- α-quartz SiO2(10-10) with 7.6 vicinal silanols per nm², etch step (*O)3Si(OH) + HF(g) + NH3(g) → (*O)2SiF(OH) + *OH + NH3(g) (HF breaking the Si-O back bond, with NH3 as the proton's relay), simulation cell of 1.31 nm²: r2SCAN+rVV10 computed band gap of the thin slab before the reaction step, including surface states 6.44 eV, computed band gap E_g of the thin slab after reaction (surface states included, any gas-phase product removed) 6.28 eV
- Si(100)-2×1 with the dangling bond of every dimer atom saturated by one F, etch step (*Si)2(*SiF)SiF + F2(g) → (*Si)2SiF2 + *SiF2 (F2 breaking the Si-Si dimer bond; biaxially strained by +2%), simulation cell of 1.23 nm²: HSE06-D3(BJ)//r2SCAN+rVV10 (remark: its k-points omit Γ, so the gap may be too wide) computed band gap of the thin slab before the reaction step, including surface states 1.85 eV, E_HOMO (slab, before reaction, vs. vacuum) -7.24 eV, energy of the lowest unoccupied state of the initial slab, referenced to vacuum -5.39 eV, computed band gap E_g of the thin slab after reaction (surface states included, any gas-phase product removed) 1.89 eV, slab HOMO energy vs. vacuum after reaction, with any gas-phase product removed -7.20 eV, lowest unoccupied energy level of the slab relative to vacuum after the reaction step and removal of any gaseous product -5.31 eV
- amorphous Si3N4 with 4.3 F and 4.3 NH per nm², etch step (*N)2SiF2 + HF(g) + NH3(g) → (*N)SiF3 + *NH + NH3(g) (HF breaking the Si-N back bond, with NH3 as the proton's relay; once the site has reacted with 1 HF), at the Si that starts bonded to F at 1.58, F at 1.58, N at 1.72 and N at 1.74 Å, whose 1.72 Å bond breaks, 1.16 nm² cell: HSE06-D3(BJ)//r2SCAN+rVV10 (remark: its edge-sharing tetrahedra may be unusually reactive; one patch of a glass that a learned potential made; one site of one small amorphous model; the surface is metastable, as it has a lower form) computed band gap E_g of the thin slab after reaction (surface states included, any gas-phase product removed) 5.08 eV, slab HOMO energy vs. vacuum after reaction, with any gas-phase product removed -6.74 eV, lowest unoccupied energy level of the slab relative to vacuum after the reaction step and removal of any gaseous product -1.67 eV